{"compound": "Mg2Pt9Ru", "space_group": "P4/mmm", "method": "r2SCAN", "volume per atom [A^3/atom]": 15.1}
{"compound": "ordered Cd0.375Hg0.625O", "space_group": "P1", "system": "at 4 GPa", "method": "GW (G0W0 from r²SCAN)", "computed smallest valence-to-conduction band gap at the same k-point [eV]": 1.453}
{"compound": "Sr2SiCN4", "space_group": "C2/m", "system": "-1.6% biaxial strain in the (001) plane", "method": "PBEsol", "computed energy band gap [eV]": 1.26}
{"compound": "HfTiV2N4", "space_group": "Pmm2", "system": "+0.8% uniaxial strain along [001]", "method": "r2SCAN", "longest Ti–X distance (X = first-shell neighbor) [Å]": 2.215, "mean strain normal to the load axis [%]": -0.186}
{"compound": "In2ZrBr6", "space_group": "R-3", "method": "LDA", "remark": "doubtful: it includes the strain energy of another functional's geometry", "ΔE_f [eV atom⁻¹]": -1.48}
{"compound": "Nb2V2Pt", "space_group": "P2/m", "method": "PBEsol", "ΔE_f [eV atom⁻¹]": -0.18}
{"compound": "CrPtF6", "space_group": "P-1", "method": "PBEsol", "ΔE_f [eV atom⁻¹]": -1.83}
{"compound": "Cd4Ga6O12S", "space_group": "I-43m", "method": "HSE06", "computed smallest valence-to-conduction band gap at the same k-point [eV]": 3.535, "median of the energy distribution of optical transitions [eV]": 9.829}